Simulation summary

| Formula | Case | Functional | Shortest bond from adsorbate Al to surface Ru [Å] | Shortest bond from adsorbate C to surface Ru [Å] | Longest Al-C bond length within the adsorbate [Å] |
|---|---|---|---|---|---|
| Al(CH3)3 coadsorbed with acac on Ru(10-15) (acac preadsorbed at 1.8 nm⁻²) | 1.69 nm² cell, acac: acetylacetonate | rev-vdW-DF2 | 2.59 | 2.17 | 2.37 |